DFT results

According to DFT (r2SCAN), Ge on the Al site at the (112)[1-10] symmetric tilt grain boundary in θ-CuAl2 (Al substitutional site, 1.3 Å off the boundary plane, 1 solute/0.83 nm²) (remark: not checked against measurements) has a solute binding energy relative to a substitutional site in bulk CuAl2, negative if bound of 0.01 eV.
At the r²SCAN + one-dimensional multiphonon theory with HSE06 coupling level, a complex of a substitutional C impurity at the Si site and a substitutional Ge impurity at the Si site in β-N4Si3 (spin magnetic moments of 0 and 1 μB in charge states 0 and -1, respectively, metastable in charge state 0) (remark: other routes probably dominate; such values missed their lab check badly, and real capture can be far faster) shows a hole capture cross-section σ_p at 300 K via direct multiphonon emission, defect charge q = -1 before capture of 1.2e-23 cm².
According to rev-vdW-DF2//r²SCAN+rVV10, initially bare Ir(100), after adsorbing 13.6 Cl per nm² (1.18 nm² cell) (remark: a rebuilt layer, which a real surface needn't reach; r2SCAN+rVV10 missed its lab check on level shifts) has a work function of 6.48 eV and a work function change upon surface modification of 0.68 eV.
At the RPBE on r²SCAN geometries level, a substitutional Cd impurity at the B site in hexagonal titanium boride TiB2 (space group P6/mmm) (chemical-potential range limited by precipitation of the pure elements or by vacancies forming spontaneously, without other compounds as competing phases) (remark: not checked against measurements; may not be converged with the cell's size) shows a heat of solution of bulk cadmium at the Ti-rich limit of 6.69 eV and a heat of solution of bulk cadmium at the B-rich limit of 8.24 eV.